Simulation summary

- orthorhombic KSnH [#40], -3% biaxial strain in the (001) plane, other dimensions held: HSE (remark: without LO-TO splitting) highest optical phonon frequency at Γ 1566 1/cm